NiAs-type IrSn [P6₃/mmc] by LDA → formation energy -0.2 eV atom⁻¹
Ta2NiPdAl2 [C2/m] by EAM (force field) (remark: doubtful: it relaxed to a cell whose proportions differ from the given one's by over 8%; without LO-TO splitting) → highest Γ-point phonon frequency 441 cm-1
Mg₂Cd₃Se₂S₃ [Cm] by SCAN+rVV10 → conduction-band effective mass 0.19 m_0
K₃HCl₂ [P-3m1], ε = +1.5% along [11-20], all other strain components zero by r2SCAN → softest optical mode frequency at q = 0 (negative if unstable) 65.73 cm-1, mean high-frequency relative permittivity 2.331, long-wavelength refractive index n∞ averaged over polarisation directions 1.527
ThSi2-type YSi₂ [I4₁/amd], under biaxial strain of +1.5% in the (001) plane, other dimensions fixed by HISS → softest optical mode frequency at q = 0 (negative if unstable) 92.97 cm-1
Hf2Pb2CGe3 [Pmm2] by MS2 → electronic density of states near the Fermi level (within about 0.2 eV) 0.587 states/eV per atom
K₂Sn₂Se₅S [P1] by r2SCAN → εs 11
SrZn₂ [Cmmm] by r2SCAN (remark: doubtful: the cell's symmetry or starting geometry may have kept it from a lower structure) → electronic density of states near the Fermi level (within about 0.4 eV) 0.667 states/eV per atom, unscreened plasma energy averaged over polarisation directions 6.018 eV, direction-averaged ρλ 10.45 10⁻¹⁶ Ω m²
CuC₂N₂Se₂ [P-1], lattice fixed to that of CuC₂N₂S₂ by LDA+U → maximum site-projected spin moment 0.434 μB
Sr₃Y₂Ag₂O₅Se₂ [I4/mmm] by SevenNet-l3i5 (machine-learned potential) (remark: without LO-TO splitting) → highest Γ-point phonon frequency 654 cm-1
Th₄SiGe₃Se₄ [C2/m] by PBEsol (remark: doubtful: the cell and its end members may not have kept one structure) → ΔH_mix relative to ThSiSe (I4/mmm) and ThGeSe (I4/mmm) 1.681 meV per atom
MgZnPb₂As₄ [I-4] by PBEsol (remark: without LO-TO splitting) → highest Γ-point phonon frequency 298 cm-1
SnPbAuI₇ [P1] by MACE-MPA-0+D3(BJ) (machine-learned potential) → VRH shear modulus G 7.36 GPa, Young's modulus E in the Hill approximation 18.90 GPa, ω_max(Γ) of the simulation cell 173.2 cm-1, ΔH_mix relative to Pb₂AuI₇ (P-1) and Sn₂AuI₇ (P-1) -0.087 meV per atom, polycrystalline Poisson's ratio ν (Hill average) 0.285, longitudinal wave velocity of the polycrystalline aggregate 2.000 km/s
BaY2ZnSe5 [I4/mcm] by PET-MAD-S 1.6 (machine-learned potential) → compression modulus 59 GPa
Hf₂ScCu₃Al₆ [C2/m] by optPBE-vdW → electronic density of states near the Fermi level (within about 0.4 eV) 0.416 states/eV per atom, ΔH_mix relative to HfCuAl₂ (P4/mmm) and ScCuAl₂ (P4/mmm) -3.341 meV per atom
Al3P2Sb [P3m1], -1.6% uniaxial strain along [11-20] by PET-OMAD-S+D3(BJ) (machine-learned potential) → ΔE vs. the undeformed cell 1.507 meV per atom, uniaxial stress σ (positive in tension) -1.314 GPa
IrCuAl₄ [C2/m] by PBEsol → V/N 14 Å^3/atom
PdPtGe [P6₃mc] by r2SCAN → lattice parameter a 4.090 Å, unit cell dimension c 6.620 Å, volumetric mass density 12.96 g/cm^3, mean nearest-neighbor separation 2.506 Å
V₃CrSe₈ [P-3m1] by r2SCAN+rVV10 → V/N 20 Å^3/atom
Ni₃CuPt₂ [C2/m] by SevenNet-0 (machine-learned potential) → compression modulus 209 GPa
B2 RuAl, ε_biax = +1.5% in the (110) plane by HSE06 → softest optical mode frequency at q = 0 (negative if unstable) 286.0 cm-1
Mg₃IrAu₂ [P4/mmm] by vdW-DF-cx → electronic density of states near the Fermi level (within about 0.2 eV) 0.277 states/eV per atom, VRH shear modulus G 48.42 GPa, Young's modulus E in the Hill approximation 127.1 GPa, c11 159.5 GPa, c12 92.60 GPa, c13 98.79 GPa
HfRuVSi₂ [I-4m2] by LDA → electronic density of states near the Fermi level (within about 0.2 eV) 1.004 states/eV per atom, maximum site-projected spin moment 0.000 μB
HgGa₂S₂Se₂ [C2] by PBEsol → V/N 24 Å^3/atom
InGa2 [I4/mmm] by AM05 → V/N 21 Å^3/atom
LaGa₂Al₄ [Cmmm] by LDA → formation energy -0.3 eV atom⁻¹
Ba2Ca2SiGeTe8 [Pm] by HSE06 → softest optical mode frequency at q = 0 (negative if unstable) -48.89 cm-1
Cs₂PdF₆ [P-3m1], P = 20 GPa by PBEsol → εs 5
In₇Sn₂ [P-31m] by HSE06 → softest optical mode frequency at q = 0 (negative if unstable) 31.64 cm-1
AlVO₄ [F-43m] by PBEsol → VRH shear modulus G 22.47 GPa, Young's modulus E in the Hill approximation 62.60 GPa, c11 115.9 GPa, c12 87.99 GPa, c44 30.93 GPa
Li₂CaMgCl₆ [R3] by r2SCAN → lattice parameter a 6.479 Å, unit cell dimension c 17.86 Å, volumetric mass density 2.233 g/cm^3, mean nearest-neighbor separation 2.505 Å, average distance between Cl and its 4 nearest neighbours 2.614 Å
CaCo2Si2 [I4/mmm], on the lattice of CaAg2Si2 by LDA → total magnetic moment per atom 0.1 μ_B/atom